Computed values

ordered Cd₀.₈Zn₀.₂S (Imm2), (010) surface, 10.2 Å slab / hybrid DFT (HSE06) / EA 3.9 eV
InAl3P2As2 (R3m), (11-20) surface, 4.0 Å film / DFT (PBEsol) / EA 3.8 eV
TlLaI (P3̄m1), 2D sheet, 2-layer-thick film / r2SCAN+D3(BJ) / EA 3.5 eV
ordered InP₀.₈Sb₀.₂ (Imm2), (100) surface, 8.5 Å slab / DFT (PBEsol) / EA 3.9 eV
InGaWO6 (P-421m), (100) surface, 9.4 Å film / DFT (r2SCAN) / EA 5.6 eV
SrGeOSe₂ (P2₁2₁2₁), (100) surface, 4.6 Å slab / r2SCAN+rVV10 / EA 3.0 eV
AsP (P2/m), 2D sheet, 2-layer-thick film / rVV10 / EA 4.4 eV
FeNaO₆I (P312), (112̄0) surface, 7.5 Å slab / DFT (r2SCAN) / EA 6.6 eV